Calculated properties

intermediate in the gas-phase formation of RuH(SiHCl2)Cl2(CO)2 from RuCl2(CO)2 and SiH2Cl2 via oxidative addition, singlet spin state, old bonds retained alongside the new | ωB97X-D3(BJ) | r(Si–H) of the scissile bond 1.65 angstrom | Mayer bond order of the Si–H bond broken in the reaction 0.54 | Ru–Si distance (bond formed in the reaction) 2.39 angstrom | Ru–Si Mayer BO (bond made in the reaction) 0.49 | Ru–H distance (bond formed in the reaction) 1.70 angstrom | Ru–H Mayer BO (bond made in the reaction) 0.39
bare Ag(111), surface Ag atom (bonded to H and 9 Ag; level with the adsorbate-free surface's top heavy atom; one of 4 alike) beside the adsorbed product of the step H2 → H* + H* (H2 dissociates at a bond to H), coverage 0.87 per nm² | PBEsol ΔSCF on r²SCAN+rVV10 geometries (remark: the product may have lower forms) | Ag 3d5/2 BE (vs. E_F, one-point calibration to experiment) 368.29 eV | Ag 3d5/2 binding energy shift relative to the substrate peak -0.03 eV
substitutional C on the Si site with added F near the SiO2/4H-SiC{0001} interface, 5.8 Å from the SiO2/4H-SiC(0001) Si-face interface (interface 1), on the 4H-SiC side | DFT-HSE06 (remark: one site in one model; not checked against measurements) | energy gained by moving F from an interstitial site 7.3 Å into 4H-SiC to the bound site, E_F at the gap centre of 4H-SiC 0.09 eV | ΔE_b (positive if bound) with respect to F_i 7.3 Å deep in the 4H-SiC, E_F = E_CBM(4H-SiC) -0.28 eV
the reaction Ni(EtCp)2* → Ni(EtCp)* + (EtCp)* on Al/Ni-terminated NiAl(110) precovered with 11.0 H per nm², 1.64 nm² cell | r²SCAN+rVV10//rev-vdW-DF2 (remark: the same calculation in rev-vdW-DF2 missed its lab check on clean surfaces' barriers; any barrier to entering the layer is left out) | E_a,app (from the gas-phase reactant) -0.02 eV
an O vacancy with added H near the interface of amorphous HfO2 on amorphous Al2O3, 0.9 Å into the amorphous Al2O3 from interface 1 | DFT-HSE06 (remark: one site in one model; includes a wider rearrangement of the stack; not checked against measurements) | E_b(H) referenced to H interstitial 4.6 Å inside a-Al2O3, bound > 0, E_F = E_C of a-HfO2 0.74 eV
Si2CN4 in Aea2, Cr atom occupying a Si lattice site | DD-RSH-CAM (remark: this method missed its lab check on levels) | zero-phonon transition energy for electron capture by the q = 0 defect 4.81 eV | relaxation energy for electron capture in charge state 0 1.35 eV | average phonon energy for electron capture in charge state 0 108 meV | S (Huang–Rhys, lower bound) for e⁻ capture at q = 0 12.4 | classical energy barrier to non-radiative electron capture by the defect in charge state 0 2.23 eV | luminescence band maximum for radiative capture of an electron by the defect with charge 0 3.47 eV
one antimony atom incorporated on the titanium sublattice of TiSi at 5.1 Å below the Si/Ti-terminated (210) face, axes b < c < a | BEEF-vdW on rescaled rev-vdW-DF2 geometries (remark: the same calculation in rev-vdW-DF2 missed its lab check on pure metals) | substitutional impurity formation energy (μ_Sb set by gaseous SbH3 minus 3/2 H2, μ_Ti by bulk solid Ti) 3.67 eV
reaction RuCl2(CO)3* → RuCl2(CO)2* + CO* on Ru/Si-terminated CsCl-type RuSi(110) precovered with 5.1 Cl per nm², surface cell area 0.97 nm² | RPBE//rev-vdW-DF2 (remark: the surface itself rearranges; an adsorbed state may be short-lived; the saddle has no imaginary mode on a rigid slab; the layer rearranges into a higher form than its reference, and a lower one may exist; the reactant is unbound in this method, so this means little) | reaction barrier measured from the adsorbed reactant 0.60 eV
p(2×2)-reconstructed clean Si(100) with buckled dimers, one impact of a neutral 15 eV Ar atom, normal incidence, impact line 1.79 Å from a top Si atom and 0.84 Å from another Si atom 1.4 Å below the top, slab at 0 K | DFT-r2SCAN (remark: not checked against measurements; one trajectory, not a mean; too near zero to tell its sign) | post-impact energy of the relaxed slab and all species leaving it, kinetic energy excluded, with respect to the original slab and the isolated projectile 0.24 eV
intergranular diffusion of B along the Σ5 (001) twist grain boundary of fcc Rh | DFT-r2SCAN (remark: this method missed its lab check) | relative energy of substitutional B, referenced to the most stable B state there 1.15 eV
AlHF_ads → AlH_ads + F_ads on aluminum-terminated Ni2Al3(10-11) | rev-vdW-DF2 | Al–F distance in the transition state, breaking bond 2.65 angstrom | ν‡ (magnitude of the imaginary frequency, fixed slab) 68 cm^-1 | net Bader charge on the adsorbate in the activated complex -0.55 e | E_ZPE(TS) − E_ZPE(IS) -0.03 eV
gaseous MgH(OMe), name: hydrido(methoxo)magnesium | binary-encounter-Bethe (BEB) theory on Hartree-Fock orbitals with an ωB97M-V threshold (remark: not checked against measurements) | total electron-impact ionization cross section at 70 eV 8.13 Å² | total electron-impact ionization cross section at 100 eV 7.79 Å² | total electron-impact ionization cross section at 200 eV 6.08 Å² | total electron-impact ionization cross section at 500 eV 3.54 Å² | total electron-impact ionization cross section at 1000 eV 2.14 Å²
structurally amorphous Ta72Ti18N10, melt-quenched, static structure | LDA + Kubo-Greenwood on PBEsol geometries (remark: the same calculation in r2SCAN missed its lab check on glasses; a learned potential made the glass) | ρ_0 138 uOhm cm
w-AlN, complex formed by a C atom occupying a N lattice site and a Mg atom occupying an Al lattice site, charge 0, spin 1, about Cs symmetry, nucleus: Al with 3 N at 1.85 to 1.88 Å and 1 C at 2.01 Å, 2.01 Å from the atom with the most spin, mean of 2 alike | DD-PBE0 on HSE06 geometries (remark: the ground state is unsure; the isotropic part lacks core polarization) | ²⁷Al isotropic hyperfine coupling constant -5.10 MHz | b(²⁷Al) = (A_∥ − A_iso)/2 7.16 MHz
amorphous indium-zinc oxide (1:3 In:Zn), O atom (bonded to 2 In and 2 Zn; 3.83 Å from the defect) at an O vacancy (charge +2; the missing O was bonded to 4 Zn; nearest metals Zn at 1.9 Å, Zn at 2.1 Å, Zn at 2.4 Å, Zn at 2.9 Å and Zn at 2.9 Å) | LAK on r²SCAN geometries (remark: such values missed their lab check; a learned potential made the glass) | ¹⁷O quadrupole coupling C_Q (eQV_zz/h) -3.26 MHz
Ni3Si in Pm-3m, interstitial Cd | DFT-r2SCAN (remark: not checked against measurements; it pushes an atom of Ni off its site) | solution energy of Cd relative to bulk Cd 5.40 eV
amorphous In-Ga-Zn oxide (In:Ga:Zn = 1:3:2), Zn atom (bonded to 4 O; to 5 O without the defect; 2.38 Å from the defect) at an O vacancy (charge +2; the missing O was bonded to 1 In, 2 Ga and 1 Zn; nearest metals In at 2.0 Å, Ga at 2.3 Å, Zn at 2.4 Å, Ga at 2.4 Å and In at 2.7 Å) | HSE06 on r²SCAN geometries (remark: such values missed their lab check; a learned potential made the glass; includes a lasting rearrangement of the glass) | ⁶⁷Zn C_Q 28.4 MHz
α-GaN, complex formed by a P atom occupying a N lattice site and a Ga self-interstitial, total magnetization (μB): 0 for q = +3, 1 for q = +2, metastable minimum for q = +2 | DD-r²SCAN (remark: one charge is never the lowest (negative U); such barriers missed their lab check, and real ones can be far lower) | electron capture barrier from Marcus theory (initial charge state +3) 0.12 eV | ΔE_b for hole capture, q = +2 (classical, from potential energy curves along the configuration coordinate) 1.05 eV | Marcus-theory energy barrier to hole capture, initial charge +2 1.07 eV
amorphous InGaZnO_x (In/Ga/Zn molar ratio 1/4/1), Ga atom (with a share of the trapped electrons; neighbours O at 1.93, 1.95 and 2.14 Å; H at 1.80 Å; nearest metal Ga at 2.47 Å; 1.28 Å from the defect) at an O vacancy holding one H (charge -1; as H on metal; the missing O was bonded to 2 Ga and 1 Zn; nearest metals Ga at 1.3 Å, Ga at 1.7 Å, Zn at 2.1 Å, Ga at 3.0 Å and Ga at 3.5 Å) | r²SCAN ΔSCF (remark: not checked against measurements; a learned potential made the glass; metals trap two of the electrons, and in HSE06 such forms are almost never as stable as charge +1; without the cell's charged background, about 0.2 eV higher per unit of positive charge) | Ga 2p chemical shift in binding energy, referenced to the average of all Ga sites in the defect-free film -0.49 eV
amorphous gallium-zinc oxide (1:2 Ga:Zn), Zn atom (bonded to 4 O; 2.37 Å from the defect) at an O vacancy (charge 0; the missing O was bonded to 1 Ga and 3 Zn; nearest metals Ga at 1.4 Å, Zn at 2.0 Å, Zn at 2.4 Å, Zn at 2.5 Å and Ga at 3.4 Å) | DFT-r2SCAN (remark: such values missed their lab check; a learned potential made the glass; includes a lasting rearrangement of the glass) | ⁶⁷Zn C_Q 24.0 MHz | quadrupole asymmetry parameter η 0.58
amorphous indium-gallium oxide (1:2 In:Ga), O atom (bonded to 1 In and 2 Ga; 3.06 Å from the defect) at an O vacancy holding two H (charge +2; as one H on metal and a hydroxyl; the missing O was bonded to 2 In and 1 Ga; nearest metals Ga at 1.9 Å, In at 2.7 Å, Ga at 3.0 Å, Ga at 3.2 Å and In at 3.4 Å) | DFT-r2SCAN (remark: such values missed their lab check; a learned potential made the glass) | ¹⁷O quadrupole coupling C_Q (eQV_zz/h) 4.64 MHz | quadrupole asymmetry parameter η 0.79
silicon-rich amorphous SiN:H containing 13 at.% hydrogen (modeled as Si52N56H16), reaction Si-N + HCl → Si-Cl + H-N of one molecule with one Si-N bond, product structure, from one representative bond of length 1.71 Å between the attacked Si (bound to 4 N) and the departing N (bound to 3 Si, at 105° and 117° to the bond) | r²SCAN+rVV10 (remark: the glass is a bond-switching model; the attacked bond doesn't fully break) | Si···N separation of the attacked centre and the leaving atom 1.84 angstrom | separation between the Si under attack and the incoming molecule's Cl 2.27 angstrom | distance d(Cl–H) between the molecule's Cl and the H being transferred 2.63 angstrom | leaving N–transferred H separation 1.04 angstrom
OH- and H-passivated Ge(100)-2×1 (one of each per dimer, OH lining one side of the row and H the other), surface O atom (bonded to H and Ge, and to Al of the adsorbate; level with the adsorbate-free surface's top heavy atom) beside the adsorbed product of the step O-H* + AlMe3 → O-AlMe2* + CH4, 0.78 nm⁻² coverage | r²SCAN+rVV10 (remark: the product may have lower forms) | interatomic distance between bonded O and H atoms 0.97 angstrom | interatomic distance between bonded O and Ge atoms 1.89 angstrom | surface–adsorbate O–Al bond length 1.97 angstrom
ordered Ga0.75Al0.25P in P-43m, Pb atom occupying an Al lattice site, ordered alloy | DFT-HSE06 (remark: this method missed its lab check) | upper limit of the stable charge-state range 1 e
C-type Y2O3, complex formed by an Al atom occupying an Y lattice site and an O self-interstitial, energetically preferred configuration in each charge state | DFT-HSE06 (remark: not checked against measurements) | formation energy change ΔE_form at the VBM for defect charge +2 and a -1.5% hydrostatic change in cell volume -48 meV | formation energy change ΔE_form at the VBM for defect charge +2 and a +1.5% hydrostatic change in cell volume 39 meV | E_f(ε) − E_f(0) for charge state q = +2 with E_F at the VBM, biaxial strain ε = -2% in the (001) plane, most favorable orientation -295 meV | E_f(ε) − E_f(0) for charge state q = +2 with E_F at the VBM, biaxial strain ε = +2% in the (001) plane, most favorable orientation 8 meV | formation enthalpy change of the defect in charge state +2 with uniaxial loading along [110] to -1% strain, preferred orientation, Fermi energy at the valence-band edge -89 meV | formation enthalpy change of the defect in charge state +2 with uniaxial loading along [110] to +1% strain, preferred orientation, Fermi energy at the valence-band edge -25 meV
perovskite SrHfO3 with 1 Zn for Hf and 2 La for Sr in 8 formula units, lowest arrangement found, stress-free, space group P1, pseudocubic axes a ≤ b ≤ c, single domain at 0 K and fixed strain | r²SCAN+rVV10 with PBEsol's Born charges and ε∞ (remark: not checked against measurements) | a-axis relative permittivity between −1 and +1 MV/cm 27.4 | change in a-axis polarization from 0 to 1 MV/cm for the field polarity with the smaller response 2.33 μC cm⁻² | energy storage density at 1 MV/cm along the a axis, in the stiffer sense 1.16 J/cm³ | a-axis polarisation induced by a field of 1 MV/cm in the more polarisable sense 2.34 μC cm⁻² | energy storage density at 1 MV/cm along the a axis, in the softer sense 1.17 J/cm³
am-InGaZnO4, hydroxyl's O at interstitial H (charge +1) | LAK with a full core hole on r²SCAN geometries (remark: such values missed their lab check; a learned potential made the glass; some sites aren't minima in HSE06; some sites include a lasting rearrangement of the glass) | O K-edge onset shift relative to the same atom without the defect, averaged over the 9 sites bonded to 1 In and 1 Ga 1.98 eV | O K-edge onset shift relative to the same atom without the defect, averaged over the 12 sites bonded to 1 In and 2 Zn 2.03 eV
the gas-phase dissociative ionization e⁻ + Sc(NH2)(OiPr)2 → Sc(NH2)(OiPr) + OiPr⁺ (rearranged) + 2 e⁻ | B2GP-PLYP-D3(BJ)//ωB97X-D3(BJ) (remark: not checked against measurements) | thermochemical threshold at 0 K 10.76 eV
amorphous gallium-zinc oxide (2:1 Ga:Zn), O atom (bonded to 2 Ga and 1 Zn at 1.84 to 1.94 Å) (the highest in coupling of 3 such), pristine structure from quench run 5 | LAK on r²SCAN geometries (remark: such values missed their lab check; a learned potential made the glass) | ¹⁷O quadrupole coupling C_Q (eQV_zz/h) 5.39 MHz
interstitial H in amorphous In-Ga-Zn oxide (In:Ga:Zn = 4:1:1), 174-atom sample no. 1 | HSE06 + transition-state theory with r²SCAN prefactors (remark: a learned potential made the glass; the activation energy is too high, to judge by measurements) | Arrhenius pre-exponential of the diffusivity as log10(D_0 in cm²/s), q = +1, T = 100–400 °C -0.9
amorphous In-Ga-Zn oxide (In:Ga:Zn = 2:1:3), O atom (bonded to 1 In, 1 Ga and 1 Zn at 1.85 to 2.14 Å), defect-free, quenched sample 7 | r²SCAN with semicore states (remark: such values missed their lab check; a learned potential made the glass) | ¹⁷O quadrupole coupling C_Q (eQV_zz/h) 4.24 MHz
NH2/NH-terminated β-Si3N4(0001) (6.0 and 6.0 nm⁻², respectively), reaction N-Ta(NH2)(NMe2)3* + NH3 → N-Ta(NH2)2(NMe2)2* + HNMe2 (co-reactant's ligand exchange; following N-H* + Ta(NMe2)5 → N-Ta(NMe2)4* + HNMe2 and then N-Ta(NMe2)4* + NH3 → N-Ta(NH2)(NMe2)3* + HNMe2; the grafted Ta is bonded to one NH of the surface), 1.50 nm² supercell | r²SCAN+rVV10 (remark: not checked against measurements) | energy change on reactant adsorption (adsorbed minus separated) -0.49 eV | overall reaction energy ΔE (isolated reactants → isolated products) 0.06 eV | reaction energy at the best site found, after byproduct desorption and relative to the separated reactants -0.06 eV | pre-desorption reaction energy E_rxn (vs. separated reactants) -0.04 eV | ΔE for desorption of the volatile product 0.09 eV